First-principles data

Q: What does r2SCAN on HSE06 geometries give for Pt on Si's site in alpha-quartz SiO2 (P3221) (charge +1, spin 1/2, about C2 symmetry, nucleus: O with 1 Si at 1.68 Å and 1 Pt at 1.88 Å, 1.88 Å from the atom with the most spin, mean of 2 alike) (remark: the ground state is unsure; in a test radical the isotropic part was over 25% off the all-electron value)?
A: The ¹⁷O isotropic hyperfine coupling constant is -21.9 MHz and the anisotropic ¹⁷O hyperfine coupling constant b (A∥ = a + 2b) is -36.9 MHz.